At the transition-state theory on rev-vdW-DF2//r2SCAN+rVV10 (no better than guessing on published processes) level, the initial uptake of bis(acetylacetonato)dicarbonylruthenium with no inhibitor on bare Ru(0001) vs. a-TiO₂ (4.1 OH/nm²) (precursor pressure of 10 Pa) (remark: this method missed its lab check on sticking probabilities; first steps on ideal surfaces, not a film's selectivity; one patch of a glass that a learned potential made; the limits are for a further step that takes 1 s or no time; this approach missed its lab check on selectivity; uptake on Ru(0001) may be too high) shows a lower limit of log10 of the uptake rate on Ru(0001) over that on TiO2 (150 °C) of 4.7, a lower limit of log10 of the uptake rate on Ru(0001) over that on TiO2 (250 °C) of 5.2, a lower limit of log10 of the uptake rate on Ru(0001) over that on TiO2 (350 °C) of 5.5, a upper limit of log10 of the uptake rate on Ru(0001) over that on TiO2 (150 °C) of 14.5, a upper limit of log10 of the uptake rate on Ru(0001) over that on TiO2 (250 °C) of 14.3 and a upper limit of log10 of the uptake rate on Ru(0001) over that on TiO2 (350 °C) of 13.1.